Computed values

We ran r2SCAN on cubic Tb₄PdGa₁₂ (space group No. 229) and found that its ε″ (interband, 3 eV) is 17 and its ε″ (interband, 5 eV) is 7.6.

We ran r2SCAN on cubic Nb₃NiAl₂N (space group No. 227) and found that its average QTAIM charge of Nb is 0.88 e, its average QTAIM charge of Ni is -2.43 e, its average QTAIM charge of Al is 0.79 e and its average QTAIM charge of N is -1.77 e.

When tetragonal Pd₇Ge₂Te (space group No. 139) is calculated with r2SCAN, the DOS(EF) is 0.33 per eV per atom.

When orthorhombic Y₂NiPd (space group No. 26) is calculated with r2SCAN, the real relative permittivity (n² − k²) at 633 nm is -2.7 and the Im(ε) at 633 nm is 18.

When BaPt2Si (space group Pnma) is calculated with r2SCAN, the product of resistivity and electron mean free path along the least favourable axis is 65.2 ×10⁻¹⁶ Ω m².

When tetragonal Li₂GaBO₄ (space group No. 82) is calculated with HSE06, the calculated Eg is 6.6 eV.

When tetragonal MoPd₃Pt₄ (space group No. 139) is calculated with r2SCAN, the real relative permittivity (n² − k²) at 633 nm is -17 and the Im(ε) at 633 nm is 27.

When cubic Cs₂NiFe(CN)₆ (dicesium nickel ferrocyanide) (space group No. 225) is calculated with r2SCAN, the asymmetry parameter η of the N EFG tensor is 0.00, the magnitude of the N quadrupole coupling constant is 2.62 MHz and the position of the highest-frequency peak in the nitrogen NQR spectrum is 1.96 MHz.